DFT results

Crystal & Symmetry & Case & Theory & Result \\
\hline
ordered Cs₀.₈K₀.₂H & - & (11-20) slab, about 9 Å thick (on the ordered crystal's own axes) & r²SCAN & conduction band minimum below the vacuum level 0.4 eV \\
ZrTiTe4 & P2/m & Ca substituting for Ti, 1 in 4 & r²SCAN & density of states within about 0.4 eV of the Fermi energy 0.289 states/eV per atom \\